According to HSE, ordered Ga0.375Al0.625As0.375Sb0.625 (space group R3m) (remark: doubtful: it includes the strain energy of another functional's geometry) has an energy of formation of -0.35 eV per atom.